Formula; System; Theory; Remark; Bader charge on the reacting Ti atom in the transition state [e]; Bader charge on the reacting O atom in the transition state [e]; Bader charge on the reacting C atom in the transition state [e]; Bader charge on the reacting Cl atom in the transition state [e]
anatase TiO2(001) without adsorbates; etch step CCl4(g) → CCl3 (near the surface, with no covalent bond to it) + Cl (on 1 Ti), with the surface's Ti-O and Ti-O parted, where the CCl3 is held as a cation (CCl4 breaking its C-Cl bond), 1.28 nm² surface cell; r²SCAN+rVV10; "the saddle may be that of another motion; the surface is metastable, as it has a lower form"; 2.26; -1.09; 0.46; -0.61